1. Ga4Ge4TeS3 (space group Pm): DFT (LDA) energy of mixing from GaGeTe and GaGeS in the R-3m structure 8.897 meV/atom
2. Ga2Ge2TeS (space group P2/m): hybrid DFT (HSE06) (remark: doubtful: it includes the strain energy of another functional's geometry) energy of mixing from GaGeTe and GaGeS in the R-3m structure -3.124 meV/atom